DFT results

Formula & System & Theory & Remark & Transition level above valence band of amorphous In2O3 (+6/+5) [eV] \\
\hline
substitutional N on an O site near the amorphous HfO₂/amorphous In₂O₃ interface & 5.5 Å into the amorphous In2O3 from interface 1 & HISS & one site in one model; a metastable level in HSE06; includes a wider rearrangement of the stack; a lower state of another sort isn't counted; an unsure charge correction; the same calculation in HSE06 missed its lab check & 1.65 \\